Simulation summary

At the PBE level, a neutral Te monovacancy (VTe) (site 5 of 6) in orthorhombic BiInSb<sub>2</sub>Te<sub>6</sub> (space group Imm2) (30-atom cell) shows a density of states within about 0.4 eV of the Fermi level of 0.465 states/eV per atom. At the rVV10 level, tetragonal Ti<sub>2</sub>CTe<sub>2</sub> (space group I4/mmm) shows a density of states within about 0.4 eV of the Fermi level of 0.772 states/eV per atom. According to r²SCAN, a neutral Sc-on-Ca antisite in CaScPt4 (space group F-43m) (24-atom cell) has a density of states within about 0.4 eV of the Fermi level of 0.612 states/eV per atom. According to r²SCAN, a neutral Ge vacancy (site 2 of 2) in Ti6Ni16Ge7 (space group Fm-3m) (29-atom cell) has a density of states within about 0.4 eV of the Fermi level of 0.686 states/eV per atom. According to r²SCAN, N on the C site (NC) (site 1 of 2) in monoclinic Zr<sub>5</sub>Al<sub>2</sub>C<sub>3</sub> (space group C2/m) (1 in 9) has a density of states within about 0.4 eV of the Fermi level of 0.300 states/eV per atom. At the BLYP level, trigonal HfNb<sub>3</sub>Al<sub>2</sub>C<sub>2</sub> (space group P3m1) shows a density of states within about 0.4 eV of the Fermi level of 0.369 states/eV per atom. According to LDA, orthorhombic Co<sub>2</sub>NiRuSi<sub>8</sub> (space group Fmmm) has a density of states within about 0.4 eV of the Fermi level of 0.355 states/eV per atom. According to r²SCAN, neutral N at an interstitial site (N<sub>i</sub>) in CaF2-type CoSi<sub>2</sub> (48-atom cell) has a density of states within about 0.4 eV of the Fermi level of 0.251 states/eV per atom.